DFT results

Q: What does r²SCAN+rVV10 give for atomic O on mono-H-terminated Ge(110) (coverage 0.74 per nm², reacted: OH (with H from the surface, on Ge)) (remark: not checked against measurements; other products may be lower)?
A: The reactive adsorption energy E_ads vs. gas-phase adsorbate (more negative = stronger binding) is -5.38 eV.

Q: What does r²SCAN+rVV10//rev-vdW-DF2 give for the elementary step HCOOH* → CHOH* + O* on Cl-covered Mo(110) with 8.9 preadsorbed Cl atoms per nm² (lateral cell area: 1.12 nm²) (remark: the same calculation in rev-vdW-DF2 missed its lab check on clean surfaces' barriers; the layer rearranges into a higher form than its reference, and a lower one may exist; any barrier to entering the layer is left out)?
A: The ETS − E(gas-phase reactant) is -0.01 eV.